At the RPBE + harmonic transition-state theory on rescaled r2SCAN geometries and vibrations level, diffusion of interstitial Br in titanium monosilicide [No. 62] (kick-out configuration with Br in place of Si at the energy minimum, transport along the fastest axis [010], HBr/H2 atmosphere with 1 bar of each gas, hypothetical dilute solution with no compound forming) (remark: not checked against measurements; the lowest interstitial has a host atom off its site, which may take a high barrier to reach; in the undisturbed crystal it would dissolve less, bind to vacancies more strongly and perhaps move faster; the small cell strains the interstitial, raising its energy; the small cell strains the saddle, raising its energy; one saddle of the network is mostly a move of host atoms, with an assumed prefactor; reaching this path from the most stable site may cost more) shows a common logarithm of the permeability coefficient in atoms per metre per second at 100 °C of -96.4, a common logarithm of the permeability coefficient in atoms per metre per second at 400 °C of -46.1 and a common logarithm of the permeability coefficient in atoms per metre per second at 800 °C of -22.7.

According to PBEsol + harmonic transition-state theory on rescaled r2SCAN geometries and vibrations, diffusion of interstitial I in platinum [No. 225] (migrating iodine ejects and replaces a lattice platinum atom, exposed to HI and H2 at 1 bar each, for a hypothetical dilute solution that forms no compound) (remark: not checked against measurements; run without spin, though r2SCAN would give the crystal moments; the small cell strains the interstitial, raising its energy; the small cell strains the saddle, raising its energy; one saddle of the network is mostly a move of host atoms, with an assumed prefactor) has a common logarithm of the permeability coefficient in atoms per metre per second at 100 °C of -95.3, a common logarithm of the permeability coefficient in atoms per metre per second at 400 °C of -44.8 and a common logarithm of the permeability coefficient in atoms per metre per second at 800 °C of -21.4.

At the PBEsol + harmonic transition-state theory on rescaled r2SCAN geometries and vibrations level, diffusion of interstitial C in titanium diboride [No. 191] (direction of maximum diffusivity, lying in (001), in 1 bar CH4 + 1 bar H2, extrapolated from the dilute limit ignoring compound formation) (remark: not checked against measurements; one hop wasn't confirmed by a DFT saddle, so a barrier may be higher; reaching this path from the most stable site may cost more) shows a common logarithm of the permeability coefficient in atoms per metre per second at 100 °C of -67.9, a common logarithm of the permeability coefficient in atoms per metre per second at 400 °C of -25.5 and a common logarithm of the permeability coefficient in atoms per metre per second at 800 °C of -5.7.

At the RPBE + harmonic transition-state theory on rescaled r2SCAN geometries and vibrations level, B migration by the interstitial mechanism in CoSi [P213] (under 1 bar each of B2H6 and H2, as if the solution stayed dilute and no compound formed) (remark: not checked against measurements) shows a common logarithm of the permeability coefficient in atoms per metre per second at 100 °C of -26.5, a common logarithm of the permeability coefficient in atoms per metre per second at 400 °C of -2.2 and a common logarithm of the permeability coefficient in atoms per metre per second at 800 °C of 9.1.